Computed values

BaAu8Cu4 [C2/m, no. 12], neutral Au antisite on the Cu site, 26-atom supercell, elemental reference states by PET-MAD-S 1.6 (machine-learned potential) => E_f -0.09 eV
FePd9Ag2 [P4/mmm, no. 123], neutral Ag antisite on the Pd site (site 1 of 4), 24-atom supercell, elemental reference states by PET-OMat-S (machine-learned potential) => E_f 0.35 eV